Task: estimate the PBE0-D3(BJ)//ωB97X-D3(BJ) result for the electron-impact fragmentation of TiCl₄(OH₂) gas into the anion TiCl₄⁻ and the cation H₂O⁺ (remark: not checked against measurements).
Answer: thermodynamic energy threshold E_thr at 0 K 9.87 eV

Q: What does CCSD(T)//ωB97X-D3(BJ) give for the gas-phase dissociative ionization e⁻ + Si(O)Me → SiO⁺ + CH3 + 2 e⁻ (remark: not checked against measurements)?
A: The thermodynamic energy threshold E_thr at 0 K is 12.43 eV.

Q: What does ωB97M-V//ωB97X-D3(BJ) give for the gas-phase dissociative ionization e⁻ + AuCl(PMe3) → Au(PMe3)⁺ + Cl + 2 e⁻ (remark: not checked against measurements)?
A: The thermodynamic energy threshold E_thr at 0 K is 10.24 eV.

Q: What does ωB97M-V//ωB97X-D3(BJ) give for the reaction CF₃OCHF₂(g) + e⁻ → CF₃OCHF⁺(g) + F⁻(g) + e⁻ (parent molecule: difluoromethyl trifluoromethyl ether) (remark: not checked against measurements)?
A: The thermodynamic energy threshold E_thr at 0 K is 9.75 eV.

Task: estimate the PBE0-D3(BJ)//ωB97X-D3(BJ) result for the gas-phase dissociative electron attachment e⁻ + InMe2(CH2tBu) → InMe2⁻ + CH2tBu (remark: not checked against measurements).
Answer: thermodynamic energy threshold E_thr at 0 K 1.33 eV

Q: What does ωB97M-V//ωB97X-D3(BJ) give for the gas-phase ion-pair formation e⁻ + Rh(acac)3 → Rh(acac)2⁺ + acac⁻ + e⁻ (acac: acetylacetonato) (remark: not checked against measurements; a ground state's spin is unsure)?
A: The thermodynamic energy threshold E_thr at 0 K is 7.66 eV.

Q: What does CCSD(T)//ωB97X-D3(BJ) give for the gas-phase ion-pair formation e⁻ + SnH(NMe2) → SnH⁺ + NMe2⁻ + e⁻ (remark: not checked against measurements)?
A: The thermodynamic energy threshold E_thr at 0 K is 9.58 eV.

Task: estimate the PBE0-D3(BJ)//ωB97X-D3(BJ) result for the electron-impact fragmentation of CHF₂OCH₃ gas into the anion CHF₂O⁻ and the cation CH₃⁺ (parent molecule: difluoromethyl methyl ether) (remark: not checked against measurements).
Answer: thermodynamic energy threshold E_thr at 0 K 10.18 eV

Task: estimate the r2SCAN-D4//ωB97X-D3(BJ) result for the gas-phase dissociative electron attachment e⁻ + Hf(vinyl)(OMe)3 → Hf(OMe)3 + C2H3⁻ (remark: not checked against measurements).
Answer: thermodynamic energy threshold E_thr at 0 K 3.01 eV

Q: What does PBE0-D3(BJ)//ωB97X-D3(BJ) give for the gas-phase dissociative ionization e⁻ + GaH2(NEtMe) → GaH2⁺ + NEtMe + 2 e⁻ (remark: not checked against measurements)?
A: The thermodynamic energy threshold E_thr at 0 K is 10.30 eV.

Task: estimate the B2GP-PLYP-D3(BJ)//ωB97X-D3(BJ) result for the gas-phase dissociative ionization e⁻ + Si(CH2tBu)F3 → Si(CH2tBu)F2 + F⁺ + 2 e⁻ (remark: not checked against measurements).
Answer: thermodynamic energy threshold E_thr at 0 K 24.33 eV

Q: What does PBE0-D3(BJ)//ωB97X-D3(BJ) give for the gas-phase dissociative ionization e⁻ + AlCl(NHMe) → AlCl⁺ + NHMe + 2 e⁻ (remark: not checked against measurements)?
A: The thermodynamic energy threshold E_thr at 0 K is 11.33 eV.

Task: estimate the ωB97M-V//ωB97X-D3(BJ) result for the reaction ZnCl(g) + e⁻ → Zn⁺(g) + Cl⁻(g) + e⁻ (remark: not checked against measurements).
Answer: thermodynamic energy threshold E_thr at 0 K 7.97 eV

Task: estimate the B2GP-PLYP-D3(BJ)//ωB97X-D3(BJ) result for the dissociative attachment process e + ReOF → O⁻ + ReF in the gas phase (remark: not checked against measurements; a ground state's spin is unsure).
Answer: thermodynamic energy threshold E_thr at 0 K 5.44 eV

Q: What does B2GP-PLYP-D3(BJ)//ωB97X-D3(BJ) give for the gas-phase dissociative ionization e⁻ + MeCpH → C5H5⁺ (SMILES [C]1=CC=CC1) + CH3 + 2 e⁻ (parent molecule: 1-methylcyclopentadiene) (remark: this method's mean absolute error is over its lab check's limit; a ground state's spin is unsure)?
A: The thermodynamic energy threshold E_thr at 0 K is 12.83 eV.

Q: What does PBE0-D3(BJ)//ωB97X-D3(BJ) give for the gas-phase dissociative ionization e⁻ + TiCl3(OiPr) → TiCl3 + OiPr⁺ (rearranged) + 2 e⁻ (remark: not checked against measurements)?
A: The thermodynamic energy threshold E_thr at 0 K is 9.67 eV.

Task: estimate the PBE0-D3(BJ)//ωB97X-D3(BJ) result for dissociative electron capture by gaseous SeCl(SH) to form the SeCl⁻ anion and neutral SH (remark: not checked against measurements).
Answer: thermodynamic energy threshold E_thr at 0 K 0.10 eV

Task: estimate the B2GP-PLYP-D3(BJ)//ωB97X-D3(BJ) result for the HfCl₂Br⁺ + Br + 2e⁻ channel in electron ionization of gaseous HfCl₂Br₂ (remark: not checked against measurements).
Answer: thermodynamic energy threshold E_thr at 0 K 12.28 eV

Q: What does B2GP-PLYP-D3(BJ)//ωB97X-D3(BJ) give for the gas-phase dissociative ionization e⁻ + MoCl3(NMe2) → MoCl2(NMe2) + Cl⁺ + 2 e⁻ (remark: not checked against measurements)?
A: The thermodynamic energy threshold E_thr at 0 K is 16.40 eV.

Q: What does r2SCAN-D4//ωB97X-D3(BJ) give for the reaction AsFCl(g) + e⁻ → AsF⁺(g) + Cl⁻(g) + e⁻ (remark: not checked against measurements)?
A: The thermodynamic energy threshold E_thr at 0 K is 9.30 eV.

Q: What does ωB97M-V//ωB97X-D3(BJ) give for the SnO⁺ + Br + 2e⁻ channel in electron ionization of gaseous SnOBr (remark: not checked against measurements)?
A: The thermodynamic energy threshold E_thr at 0 K is 10.83 eV.

Task: estimate the PBE0-D3(BJ)//ωB97X-D3(BJ) result for the gas-phase dissociative electron attachment e⁻ + Se(tBu)Cl → SeCl + tBu⁻ (remark: not checked against measurements).
Answer: thermodynamic energy threshold E_thr at 0 K 2.66 eV

Task: estimate the B2GP-PLYP-D3(BJ)//ωB97X-D3(BJ) result for the gas-phase dissociative ionization e⁻ + InMe2(PH3) → InMe(PH3)⁺ + CH3 + 2 e⁻ (remark: not checked against measurements).
Answer: thermodynamic energy threshold E_thr at 0 K 7.86 eV

Q: What does CCSD(T)//ωB97X-D3(BJ) give for the gas-phase ion-pair formation e⁻ + Nb(NtBu)H → Nb(NtBu)⁺ + H⁻ + e⁻ (remark: not checked against measurements; some of this molecule's thresholds have a large triples correction)?
A: The thermodynamic energy threshold E_thr at 0 K is 8.60 eV.

Q: What does B2GP-PLYP-D3(BJ)//ωB97X-D3(BJ) give for H atom elimination from Si(O)H upon gas-phase electron capture to leave the SiO⁻ anion (remark: not checked against measurements)?
A: The thermodynamic energy threshold E_thr at 0 K is 0.85 eV.

Task: estimate the ωB97M-V//ωB97X-D3(BJ) result for the dissociative attachment process e + TeF₂ → F⁻ + TeF in the gas phase (remark: not checked against measurements).
Answer: thermodynamic energy threshold E_thr at 0 K 0.28 eV

Q: What does CCSD(T)//ωB97X-D3(BJ) give for O atom elimination from SeO₂(OH) upon gas-phase electron capture to leave the SeO(OH)⁻ anion (remark: not checked against measurements)?
A: The thermodynamic energy threshold E_thr at 0 K is 1.09 eV.

Q: What does CCSD(T)//ωB97X-D3(BJ) give for Cl atom elimination from CClBrI upon gas-phase electron capture to leave the CBrI⁻ anion (remark: not checked against measurements)?
A: The thermodynamic energy threshold E_thr at 0 K is 0.86 eV.

Q: What does ωB97M-V//ωB97X-D3(BJ) give for dissociative ionization of gaseous Pb(OH)₄ to Pb(OH)₃⁺ + OH + 2e⁻ by electron impact (remark: not checked against measurements)?
A: The thermodynamic energy threshold E_thr at 0 K is 11.20 eV.

Q: What does PBE0-D3(BJ)//ωB97X-D3(BJ) give for the gas-phase dissociative electron attachment e⁻ + CuH(vtms) → Cu(vtms) + H⁻ (vtms: vinyltrimethylsilane) (remark: not checked against measurements)?
A: The thermodynamic energy threshold E_thr at 0 K is 2.82 eV.

Task: estimate the CCSD(T)//ωB97X-D3(BJ) result for the dissociative attachment process e + SiClI₃ → Cl⁻ + SiI₃ in the gas phase (remark: not checked against measurements).
Answer: thermodynamic energy threshold E_thr at 0 K 0.73 eV

Q: What does PBE0-D3(BJ)//ωB97X-D3(BJ) give for the gas-phase dissociative electron attachment e⁻ + GaMe(NH2)2 → Ga(NH2)2 + CH3⁻ (remark: not checked against measurements)?
A: The thermodynamic energy threshold E_thr at 0 K is 3.33 eV.